Q: What does r²SCAN+rVV10 give for Sr3SbBr3 (space group Pm-3m)?
A: The density is 3.98 g/cm³, the energy above competing phases is 17 meV/atom and the cohesive energy is 3.89 eV/atom.

Q: What does optB86b-vdW give for monochlorosilane (space group Cmc2_1)?
A: The energy of formation is -0.35 eV/atom.

Q: What does DFT-PBE give for SnCl2 (space group Pnma)?
A: The density is 3.40 g/cm³, the energy above competing phases is -218 meV/atom and the cohesive energy is 3.06 eV/atom.
In experiments on it, the density is 3.95 g/cm³ (orthorhombic, 298 K) and the cohesive energy is 3.13 eV per atom (heats of formation).

Q: What does DFT-r2SCAN give for PbCu5O6 (space group Imma)?
A: The volume is 11.6 Å³/atom.

Task: estimate the r²SCAN+U with independent particles and r²SCAN+U's gap, where absorption reaches 1 per μm result for MnV2O4 (space group I41/a) (gap: own, wavelength: 589, thickness: 500) (remark: by direct transitions alone, 0.03 eV above the indirect gap).
Answer: photon energy at which absorption reaches 1 per μm 1.38 eV

Q: What does DFT-r2SCAN give for GdSn2 (space group Cmcm)?
A: The density is 8.15 g/cm³, the energy above competing phases is -15 meV/atom, the cohesive energy is 4.13 eV/atom and the states at Fermi level is 0.38 per eV per atom.

Q: What does r²SCAN+rVV10 give for ZrGeTe (space group P4/nmm)?
A: The density is 7.07 g/cm³, the energy above competing phases is -59 meV/atom, the cohesive energy is 5.10 eV/atom and the states at Fermi level is 0.177 per eV per atom.
Experiment gives it a density of 7.66 g/cm³ (tetragonal, X-ray density).

Q: What does r²SCAN+U give for NaTiCl5 (space group P1) (ISPIN = 1)?
A: The volume is 30.9 Å³/atom.

Task: estimate the DFT-r2SCAN result for Sr2MnOsO6 (space group C2/c).
Answer: largest atomic moment 3.14 μB, magnetisation 0.10 T and lead of parallel spins over the best other order -138 meV per magnetic atom

Task: estimate the DFT-PBE result for Pb2MgTeO6 (space group Fm-3m).
Answer: net moment 0.00 μB/atom

Task: estimate the r²SCAN+U result for FeVSb2O8 (space group Pmm2).
Answer: energy of formation -1.89 eV/atom

Task: estimate the DFT-r2SCAN result for LaMn2TeO6 (space group P1).
Answer: largest atomic moment 3.87 μB, magnetisation 0.00 T and lead of parallel spins over the best other order -21 meV per magnetic atom

Task: estimate the DFT-PBE result for OsIr3Be4 (space group Cmmm).
Answer: density 15.17 g/cm³, energy above competing phases 53 meV/atom, cohesive energy 6.08 eV/atom and states at Fermi level 0.58 per eV per atom

Task: estimate the DFT-r2SCAN result for Sr2V2O5 (space group P4/mmm).
Answer: net moment 0.00 μB/atom

Q: What does DFT-r2SCAN give for Na2Li3Si2H13 (space group P321)?
A: The density is 1.13 g/cm³, the energy above competing phases is 63 meV/atom and the cohesive energy is 2.47 eV/atom.

Task: estimate the DFT-HSE06 result for corundum-type cobalt(III) oxide.
Answer: calculated least direct gap 3.74 eV

Q: What does r²SCAN+U give for AgCoF5 (space group P-1)?
A: The density is 4.56 g/cm³ and the energy above competing phases is 5 meV/atom.

Task: estimate the r²SCAN+rVV10 result for Cu2SnBr6 (space group P-1).
Answer: net moment 0.00 μB/atom

Q: What does DD-r²SCANH with spin-orbit coupling give for barium antimonate (space group P-31m)?
A: The calculated band gap is 6.61 eV.

Q: What does r²SCAN+U give for Fe3CrO6 (space group R32)?
A: The energy of formation is -1.86 eV/atom.

Q: What does DFT-r2SCAN give for RbVO3 (space group Pbcm)?
A: The bulk modulus is 29 GPa.
When it is measured, the bulk modulus is 42.9 GPa (single crystal, linear P-V fit, diamond-anvil single-crystal XRD).

Task: estimate the r²SCAN+rVV10 result for CuBe2AsS (space group P4/nmm).
Answer: energy of formation -0.39 eV/atom

Q: What does DFT-PBE give for LiPt3O4 (space group Pm-3n)?
A: The energy of formation is -0.75 eV/atom.

Task: estimate the DFT-HSE06 result for LiBeP (space group Pnma).
Answer: net moment 0.00 μB/atom